* K₂PdC₂ (space group P3̄m1): r2SCAN meta-GGA bulk modulus B0 38 GPa
* NaLiNb₂O₆ (space group R3), +1% biaxial strain parallel to (112̄0): PET-OMat-S (machine-learned potential) strain energy 1.180 meV per atom, mean in-plane stress (negative in compression) 1.581 GPa
* Lu₆ZnSnC₂ (space group P4/mmm): PET-MAD-S 1.6 (machine-learned potential) GH 69.66 GPa, Hill-averaged Young's modulus 168.7 GPa, elastic constant C11 199.4 GPa, elastic constant C12 46.74 GPa, elastic constant C13 44.87 GPa, elastic constant C33 203.5 GPa
* NaCl-type barium selenide, +1.6% biaxial strain parallel to (001): GGA-PBE lowest optical phonon frequency at Γ (imaginary shown as negative) 87.05 cm^-1
* Nb2WCrN4 (space group Amm2), -2% biaxial strain in the (001) plane: PET-OMat-S (machine-learned potential) strain energy 17.76 meV per atom, mean in-plane stress (negative in compression) -14.51 GPa
* SnPb₂O₆ (space group C2/m): WC E_f -1.12 eV atom⁻¹
* TaMo₃N₄ (space group R3̄m), at 6 GPa: r2SCAN meta-GGA DOS near EF (about ±0.2 eV) 0.607 states/eV per atom
* Ga2AlPAs2 (space group P3m1), -0.75% biaxial strain in the (11-20) plane: HSE06@PBE calculated smallest direct gap 1.921 eV
* In₄PAsSb₂ (space group R3m), -1% biaxial strain parallel to (0001): GGA-PBE strain component in the direction normal to (0001) 0.570 %
* PbSiCSn (space group P3m1): rev-vdW-DF2 average volume per atom 22.4 Å3/atom
* RhBi2 (space group P21/c), -1.5% biaxial strain in the (001) plane: GGA-PBEsol DOS near EF (about ±0.4 eV) 0.353 states/eV per atom, strain energy 6.393 meV per atom, mean in-plane stress (negative in compression) -2.823 GPa
* InBP₂ (space group P3m1), +2% [0001] uniaxial strain: GGA-PBEsol calculated electronic band gap 0.00 eV